Q: What does LAK on r2SCAN geometries give for an O atom (bonded to 2 In and 1 Ga; 3.47 Å from the defect) at an O vacancy holding one H (charge -1; as H on metal; the missing O was bonded to 2 In and 2 Zn; nearest metals Zn at 1.9 Å, In at 2.0 Å, In at 2.5 Å, Zn at 2.8 Å and In at 3.5 Å) in amorphous InGaZnO4 (cooled at 270 K/ps) (remark: such values missed their lab check; a learned potential made the glass; metals trap two of the electrons, and in HSE06 such forms are almost never as stable as charge +1; includes a lasting rearrangement of the glass)?
A: The electric quadrupole coupling constant C_Q of the O-17 nucleus is 5.23 MHz.